Simulation summary

We ran PBE on MnFe₂Ni₉ in P4/mmm (-0.5% isotropic strain within the (001) plane) and found that its density of states within about 0.4 eV of the Fermi energy is 0.811 states/eV per atom, its spin polarization around the Fermi energy is -34.05 % and its largest atomic spin magnetic moment is 3.164 μ_B.